First-principles data

Ca2Rh2Zn3 (No. 12)
functional: r2SCAN
average volume per atom: 19.1 Å³/atom

ordered ScSI0.5Br0.5 (No. 25)
functional: r²SCAN+rVV10
mean Sc Bader volume: 10.3 Å3
mean S Bader volume: 29.1 Å3
mean I Bader volume: 47.4 Å3
mean Br Bader volume: 38.2 Å3

Ni3AlB (P63/mmc)
functional: r2SCAN
C_abs/V of a small sphere in water (400–700 nm): 21 μm²/μm³
C_abs/V of a small sphere in water (700–1350 nm): 6.5 μm²/μm³

AgZn3 (No. 59)
functional: r2SCAN
real part of the relative permittivity at 633 nm: -2.2
optical dielectric constant (imaginary part, 633 nm): 27

MgAm2(BO3)2 (No. 12)
functional: r2SCAN
conduction-band effective mass: 1.00 mₑ

Sc2InSn (No. 123)
functional: r2SCAN
per-atom electron population of the occupied Sc(3d) states: 1.9
DOS-weighted average of E − E_F over occupied Sc 3d states: -1.59 eV
per-atom electron population of the occupied In(5s) states: 1.2
DOS-weighted average of E − E_F over occupied In 5s states: -5.96 eV
per-atom electron population of the occupied In(5p) states: 2.4
DOS-weighted average of E − E_F over occupied In 5p states: -2.89 eV

C14H24F4N4Ti (P-1)
functional: HSE06
calculated E_g^dir: 3.51 eV
calculated band gap including spin-orbit coupling: 3.51 eV

Rb2PbBi2 (C2/m)
functional: r²SCAN+rVV10
mean Rb Bader volume: 31.1 Å3
mean Pb Bader volume: 39.5 Å3
mean Bi Bader volume: 50.2 Å3